Computed values

| formula | symmetry | theory | imaginary part of the interband dielectric function at 3 eV | imaginary part of the interband dielectric function at 5 eV |
|---|---|---|---|---|
| TaVB3 | Cmcm | r2SCAN | 14 | 10 |